compound  space group  system  functional  calculated lowest direct band-gap energy E_dir [eV]  measured
cadmium telluride (CdTe)  P42/mnm  strained +3.38% in shear between [001] and [110]  DD-RSH-CAM  1.663  unstrained CdTe (F-43m): band gap 1.56 eV (bulk)
zinc silicon phosphide (ZnSiP2)  Pna21  -  PBE0  2.962  ZnSiP2 (I-42d): smallest direct gap 3.03 eV (80 K, thermoreflection)
ScGaH4F2  I4/mmm  -  DFT-HSE06  3.904  -
C6H11NO5  P1  -  HSE06+D3(BJ)  6.764  -